crystal & space group & case & functional & remark & energy relative to the ferromagnetic start [meV per Cr atom] \\
\hline
CrHfF6 & I4/mmm & spins alternating (001) planes & PBEsol+U & doubtful: it includes the strain energy of another functional's geometry & 0.50 \\
double perovskite NbCrSr$_{2}$O$_{6}$ & - & antiferromagnetic order between adjacent (001) planes & r2SCAN & doubtful & -37.30 \\